Simulation summary

- AlCl3 adsorbed on Ir(111) precovered with 4.8 AlCl per nm², 1.03 nm² cell: optB88-vdW//rev-vdW-DF2 (remark: the same calculation in rev-vdW-DF2 missed its lab check on clean surfaces; an adsorbed state may be short-lived) E_ads (negative if bound) -2.22 eV, adsorption energy penalty vs. the clean surface (positive = weaker binding) -0.18 eV